Q: What does DD-r²SCANH give for a neutral O monovacancy (site 4 of 7) in CuBaP2O7 [P-1, triclinic] (cell size N_atoms = 44)?
A: The theoretical widest gap near the Fermi level is 5.701 eV, the theoretical gap between filled and empty levels is 5.701 eV, the net spin moment of the cell is 4 μB and the largest spin moment on one atom is 0.847 μB.

Task: estimate the WC result for a Mg-on-Cu substitution in auricupride (Cu3Au) (dopant: Mg, 16.7%).
Answer: density of states within about 0.4 eV of the Fermi level 0.304 states/eV per atom

Q: What does BEEF-vdW give for the (001) surface of Zr2BN [Cmcm] (8.0 Å film) (remark: doubtful: it includes the strain energy of another functional's geometry)?
A: The surface energy is 2.60 J/m2.

Task: estimate the r²SCAN result for the Al4Cu2Fe (11-20) surface [R-3m, rhombohedral] (10.2 Å thick film).
Answer: mean distance to the nearest neighbour 2.465 Å, distance between the film's outermost nuclei 8.322 Å and shortest distance between two atoms 2.431 Å

Task: estimate the r²SCAN result for the GaZn2Rh (010) surface [P2_1/m, monoclinic] (6.2 Å thick film).
Answer: work function 4.61 eV

Q: What does r²SCAN give for the Ru3NbGe2 (110) surface [P4/mmm, tetragonal] (8.5 Å thick film)?
A: The surface energy is 1.60 J/m2.

Task: estimate the r²SCAN result for neutral Te on the Cl site in a sheet of SbTeCl (cell size N_atoms = 36) (remark: doubtful).
Answer: work function 5.26 eV

Q: What does rev-vdW-DF2 give for ZnHg2Cd2S5 [I-4m2, tetragonal]?
A: The mean electron mass is 0.06 m_e.

Task: estimate the LDA result for the (10-11) facet of dizirconium carbide (Zr2C) [R-3m, rhombohedral] (11.3 Å thick film).
Answer: work function 3.41 eV

Q: What does SG4 give for the ZnLiFrPo2 (100) surface [I-4m2, tetragonal] (9.1 Å thick film)?
A: The theoretical band gap is 0.91 eV.

Task: estimate the HSE06 result for AlMo6Ti [C2/m, monoclinic].
Answer: density of states within about 0.4 eV of the Fermi level 0.573 states/eV per atom

Q: What does MACE-MPA-0 (machine-learned potential) give for Zr substituting for Nb in Nb4FeP [P4/mcc] (1 in 16)?
A: The substitution energy is -0.14 eV.

Task: estimate the OFR2 result for Zr3Cd [Fmmm, orthorhombic].
Answer: volume 21.6 Å³/atom

Task: estimate the r²SCAN+rVV10 result for a Nb-on-Mo substitution (site 1 of 3) in Mo2STe3 [P-6m2, hexagonal] (sublattice concentration 1/12) (remark: doubtful).
Answer: net spin moment of the cell 0.146 μB and largest spin moment on one atom 0.051 μB

Task: estimate the HSE12 result for CuAuMgO4 [Imma, orthorhombic].
Answer: theoretical gap between filled and empty levels 1.955 eV

Q: What does r²SCAN+rVV10 give for a sheet of WMo2Se3Te3?
A: The theoretical widest gap near the Fermi level is 1.424 eV and the theoretical gap between filled and empty levels is 1.424 eV.

Q: What does r²SCAN give for Al4W3 [I4/mmm, tetragonal]?
A: The volume is 15.3 Å³/atom.

Task: estimate the PBEsol+DMFT result for a (001) film of MnBiSe2Br (about 13 Å thick, with In for the outermost Bi).
Answer: largest lasting moment of a d shell in the paramagnet 4.712 μB and largest instantaneous moment of a d shell 4.745 μB

Q: What does r²SCAN give for Sn2PbCaTe3S [C2/m, monoclinic]?
A: The density is 5.922 g/cm³, the mean distance to the nearest neighbour is 3.133 Å, the lattice constant a is 15.47 Å, the lattice constant b is 8.927 Å, the lattice constant c is 8.943 Å and the β of the conventional cell is 125.3 °.

Task: estimate the HSE06 result for Mo2BaF8 [Immm, orthorhombic] (remark: not the ground state).
Answer: energy of formation -2.91 eV/atom

Q: What does HSE06 give for a Ga-on-Sn substitution in SnAg3Se3 [R-3, rhombohedral] (sublattice concentration 1/4) (remark: doubtful: the cells may differ in a second way, such as a distortion that only some of them made, so their differences needn't come from the stated change)?
A: The substitution energy is -0.29 eV.

Task: estimate the PBEsol result for the Ag2PdF5 (110) surface [C2/c, monoclinic] (9.6 Å thick film).
Answer: surface energy 0.28 J/m2

Q: What does r²SCAN give for a Se-on-O substitution (next to 1 Ge) in Bi2Ge3O9 [P6_3/m, hexagonal] (sublattice concentration 1/18)?
A: The lattice constant a is 7.119 Å, the lattice constant c is 10.20 Å, the mean distance from the doped site to its nearest neighbour is 2.281 Å and the change in volume per atom is 5.571 %.

Q: What does HSE06 give for the ZnCu5Au4 (010) surface [C2/m, monoclinic] (3.9 Å thick film)?
A: The theoretical band gap is 0.00 eV.